DFT results

product complex of the gas-phase protolysis Pt(CH3)2(cod) + HCOOH → Pt(HCOO)(CH3)(cod) + CH4, singlet; cod: 1,5-cyclooctadiene by ωB97X-D3(BJ) -> H-C distance (bond that the reaction forms) 1.10 Å, H-C Mayer bond order (bond that the reaction forms) 0.97
reactant complex of the gas-phase protolysis WH2Cp2 + HCl → WH2CpCl + CpH, S = 0 by ωB97X-D3(BJ) -> H-C distance (bond that the reaction forms) 2.74 Å, H-C Mayer bond order (bond that the reaction forms) 0.00
reactant complex of the gas-phase reaction Hf(CH3)2Cp2 + Si(OH)2(OSiH3)2 → Hf(OSi(OH)(OSiH3)2)(CH3)2Cp + CpH, singlet; second reactant: a molecular model of a geminal silanol; surface modeled: silica by ωB97X-D3(BJ) -> H-C distance (bond that the reaction forms) 2.99 Å, H-C Mayer bond order (bond that the reaction forms) 0.00
transition state for the gas-phase protolysis reaction B(CH3)3 + HCOOH → B(CH3)2(OCHO) + CH4, on the singlet potential energy surface by ωB97X-D3(BJ) -> H-C distance (forming bond) 1.36 Å, H-C Mayer bond order (forming bond) 0.44
reactant complex of the gas-phase protolysis NiCp2 + HCOOH → Ni(HCOO)Cp + CpH, S = 1 by ωB97X-D3(BJ) -> H-C distance (bond that the reaction forms) 2.65 Å, H-C Mayer bond order (bond that the reaction forms) 0.00
intermediate of the gas-phase protolysis Pt(MeCp)(CH3)3 + HCOOH → Pt(HCOO)(MeCp)(CH3)2 + CH4, singlet state, with the old Pt-C and the new H-C as its only reacting bonds by ωB97X-D3(BJ) -> H-C distance (bond that the reaction forms) 1.15 Å, H-C Mayer bond order (bond that the reaction forms) 0.72
product complex of the gas-phase silylation InCp + SiH4 → In(SiH3) + CpH, S = 0 by ωB97X-D3(BJ) -> H-C distance (bond that the reaction forms) 1.10 Å, H-C Mayer bond order (bond that the reaction forms) 0.92
TS(RuO4 + CH3OH → RuO2(OHCH2O)(OH), gas-phase addition), on the singlet potential energy surface by ωB97X-D3(BJ) (remark: spin-contaminated) -> H-C distance (breaking bond) 1.26 Å, H-C Mayer bond order (breaking bond) 0.67, H-O distance (forming bond) 1.31 Å, H-O Mayer bond order (forming bond) 0.35, C-O distance (forming bond) 2.91 Å, C-O Mayer bond order (forming bond) 0.04